Computed values

When individual Sb atom on a free-standing 1H-MoS2 membrane with a defect cut from its upper face by removing one Mo and three S atoms bonded to it is calculated with RPBE on r2SCAN+rVV10 geometries (remark: not checked against measurements; leaving the opening costs more), the out-of-plane diffusion barrier across the sheet from the top side, from the landing site is 1.01 eV and the permeation barrier through the sheet from the lower side, relative to the adsorption site where the atom lands is 0.92 eV.
We ran HSE06-D3(BJ) on r2SCAN+rVV10 geometries on one O atom on defective freestanding ML h-BN (single V_B) (remark: r2SCAN+rVV10 missed the one such barrier measured; a lower path may be missing; only between two bound sites, not for getting free; leaving the opening costs more; partly strain, at r2SCAN+rVV10's lattice constant) and found that its barrier to cross the sheet from the site where it first adsorbs is 0.44 eV.
We ran HSE06+rVV10 on r2SCAN+rVV10 geometries on one zirconium atom on an unsupported 1T-phase SnS2 monolayer with one sulfur vacancy on the upper side (remark: not checked against measurements; may not be converged; a trap on the path costs more to leave; from below, a trap on the path costs more to leave; the highest hop lies on one face, not in the crossing) and found that its out-of-plane diffusion barrier across the sheet from the top side, from the landing site is 0.66 eV and its permeation barrier through the sheet from the lower side, relative to the adsorption site where the atom lands is 1.35 eV.
When single Ag atom on freestanding 1H-WS2 monolayer with two adjacent S column vacancies (four S atoms missing) is calculated with RPBE on r2SCAN+rVV10 geometries (remark: not checked against measurements), the activation energy for penetration of the sheet from the site where it lands is 3.95 eV.
When single In atom on freestanding 1H-WSe2 monolayer with two adjacent Se column vacancies (four Se atoms missing) is calculated with RPBE on r2SCAN+rVV10 geometries (remark: not checked against measurements; the highest hop lies on one face, not in the crossing; leaving the opening costs more), the activation energy for penetration of the sheet from the site where it lands is 1.02 eV.
When single Pt atom on freestanding pristine monolayer 1H-MoSe2 is calculated with HSE06+rVV10 on r2SCAN+rVV10 geometries (remark: not checked against measurements; the top is a crossing of two electronic states; assumes that the spin changes freely), the activation energy for penetration of the sheet from the site where it lands is 2.04 eV.
We ran rev-vdW-DF2 on r2SCAN+rVV10 geometries on free-standing h-BN monolayer with one B vacancy and one Ni adatom, at 2% biaxial tensile strain (remark: not checked against measurements; leaving the opening costs more) and found that its activation energy for penetration of the sheet from the site where it lands is 0.77 eV.
We ran RPBE on r2SCAN+rVV10 geometries on one Sn atom on free-standing graphene with a divacancy whose 4 rim atoms are replaced by N (remark: not checked against measurements; leaving the opening costs more) and found that its activation energy for penetration of the sheet from the site where it lands is 3.59 eV.
When Li adatom on pristine freestanding monolayer h-BN is calculated with RPBE on r2SCAN+rVV10 geometries (remark: not checked against measurements), the activation energy for penetration of the sheet from the site where it lands is 6.64 eV.
We ran r2SCAN+rVV10 on single Ca atom on unsupported graphene with one V_C point defect (remark: not checked against measurements) and found that its activation energy for penetration of the sheet from the site where it lands is 5.94 eV.
When free-standing h-BN monolayer with one B vacancy and one Ag adatom, at 4% biaxial tensile strain is calculated with r2SCAN+rVV10 (remark: not checked against measurements; leaving the opening costs more), the activation energy for penetration of the sheet from the site where it lands is 1.20 eV.
When one Ag atom on free-standing pristine monolayer WSe2 in the 1H phase, under 2% biaxial tension is calculated with HSE06+rVV10 on r2SCAN+rVV10 geometries (remark: not checked against measurements), the activation energy for penetration of the sheet from the site where it lands is 3.12 eV.
When single iron atom on free-standing monolayer 1H-MoS2 with O in place of both S atoms of one column is calculated with r2SCAN+rVV10 (remark: not checked against measurements), the activation energy for penetration of the sheet from the site where it lands is 3.21 eV.
We ran r2SCAN+rVV10 on one Pb atom on free-standing monolayer h-BN with a single B vacancy (remark: not checked against measurements; leaving the opening costs more) and found that its activation energy for penetration of the sheet from the site where it lands is 4.70 eV.
When one Bi atom on free-standing monolayer h-BN with a divacancy is calculated with r2SCAN+rVV10 (remark: not checked against measurements; leaving the opening costs more), the activation energy for penetration of the sheet from the site where it lands is 2.66 eV.
When one Y atom on free-standing monolayer 1H-MoSe2 with two Se vacancies, one in each face and as close as they can be is calculated with rev-vdW-DF2 on r2SCAN+rVV10 geometries (remark: not checked against measurements; leaving the opening costs more), the activation energy for penetration of the sheet from the site where it lands is 2.77 eV.
We ran RPBE on r2SCAN+rVV10 geometries on one Co atom on free-standing monolayer 1H-WS2 with one S vacancy in the upper face (remark: not checked against measurements) and found that its out-of-plane diffusion barrier across the sheet from the top side, from the landing site is 4.20 eV and its permeation barrier through the sheet from the lower side, relative to the adsorption site where the atom lands is 2.96 eV.
We ran RPBE on r2SCAN+rVV10 geometries on Cd adatom (single atom) on defect-free freestanding graphene (remark: not checked against measurements) and found that its activation energy for penetration of the sheet from the site where it lands is 12.71 eV.
When single Re atom on defective monolayer h-BN (free-standing, single N vacancy) is calculated with HSE06+rVV10 on r2SCAN+rVV10 geometries (remark: not checked against measurements; leaving the opening costs more), the out-of-plane diffusion barrier across the sheet from the top side, from the landing site is 3.86 eV and the permeation barrier through the sheet from the lower side, relative to the adsorption site where the atom lands is 3.87 eV.
When one Li atom on free-standing monolayer 1H-WSe2 with two neighbouring empty Se columns is calculated with HSE06+rVV10 on r2SCAN+rVV10 geometries (remark: not checked against measurements; assumes that the spin changes freely), the activation energy for penetration of the sheet from the site where it lands is 1.26 eV.
We ran HSE06+rVV10 on r2SCAN+rVV10 geometries on one Cr adatom on free-standing monolayer h-BN with a Stone-Wales defect (remark: not checked against measurements; the atom heals the defect; a trap on the path costs more to leave; from below, a trap on the path costs more to leave; the highest hop lies on one face, not in the crossing) and found that its out-of-plane diffusion barrier across the sheet from the top side, from the landing site is 0.73 eV and its permeation barrier through the sheet from the lower side, relative to the adsorption site where the atom lands is 0.85 eV.
We ran HSE06+rVV10 on r2SCAN+rVV10 geometries on an Ag adatom on a free-standing 1H-MoS2 monolayer with a single top-side S vacancy, biaxially stretched by 4% (remark: not checked against measurements; from below, a trap on the path costs more to leave) and found that its out-of-plane diffusion barrier across the sheet from the top side, from the landing site is 3.26 eV and its permeation barrier through the sheet from the lower side, relative to the adsorption site where the atom lands is 2.09 eV.
When one Pd adatom on free-standing monolayer 1H-MoS2 with a 21.8° pentagon-heptagon tilt boundary containing Mo-Mo bonds is calculated with RPBE on r2SCAN+rVV10 geometries (remark: not checked against measurements), the activation energy for penetration of the sheet from the site where it lands is 2.26 eV.
We ran r2SCAN+rVV10 on one Zr atom on substrate-free graphene with a V6 hole (one C6 ring removed) and one F attached to each of its 6 rim atoms (remark: not checked against measurements; a trap on the path costs more to leave) and found that its activation energy for penetration of the sheet from the site where it lands is 0.40 eV.